Computed values

## Sr₅SnSe₆ (C2/m), calculated at 300 K
r2SCAN+rVV10 results
cubic-to-harmonic force ratio in percent at classical thermal displacements: 20
percentage contribution of four-phonon processes to the scattering of heat-carrying phonons: 21

## LaTiAsO₂ (Cmcm), calculated at 300 K
r²SCAN results
frequency ω at which the normalized cumulative κL reaches 50%: 80 cm⁻¹
frequency ω at which the normalized cumulative κL reaches 90%: 184 cm⁻¹

## Y₃BeCrS₇ (P6₃)
r2SCAN and HSE06 results
largest ωLO among the polar modes: 555 cm⁻¹

## ReP₃ (Pnma), hole-type charge carriers
r2SCAN + spin-orbit coupling results
remark: The undoped crystal's own electrons and holes change the coefficient by 10 μV/K or more up to 10¹⁸ per cm³ at 300 K, up to 10²⁰ at 600 K and up to 10²⁰ at 900 K, and the second set's often at heavier doping and lower temperature too. Those values, of which some even have their sign reversed, hang on the gap, and on giving electrons and holes the same relaxation time. r2SCAN usually makes a gap too narrow. HSE06 gives these bands a gap of 0.39 eV
thermoelectric power at 300 K and a carrier density of 1e+18 cm⁻³: 114 uV/K
thermoelectric power at 300 K and a carrier density of 1e+19 cm⁻³: 167 uV/K
thermoelectric power at 300 K and a carrier density of 1e+20 cm⁻³: 89 uV/K
thermoelectric power at 300 K and a carrier density of 1e+21 cm⁻³: 38 uV/K

## YCoGe₂ (Cmcm)
r²SCAN results
average self-force constant of Y: 91 N/m
average self-force constant of Co: 182 N/m
average self-force constant of Ge: 142 N/m

## α-MgSO₄, hole-type charge carriers
r2SCAN + spin-orbit coupling results
highest power factor normalised by the relaxation time at 300 K: 20 ×10¹⁰ W/(m K² s)
highest power factor normalised by the relaxation time at 600 K: 38 ×10¹⁰ W/(m K² s)
highest power factor normalised by the relaxation time at 900 K: 45 ×10¹⁰ W/(m K² s)

## Ca₂ZnO₃ (Immm), negative charge carriers (e⁻)
HSE06 + spin-orbit coupling results
highest power factor normalised by the relaxation time at 300 K: 2.5 ×10¹⁰ W/(m K² s)
highest power factor normalised by the relaxation time at 600 K: 6.9 ×10¹⁰ W/(m K² s)
highest power factor normalised by the relaxation time at 900 K: 12 ×10¹⁰ W/(m K² s)

## Sc3P (Pnma)
r²SCAN results
average self-force constant of Sc: 103 N/m
average self-force constant of P: 125 N/m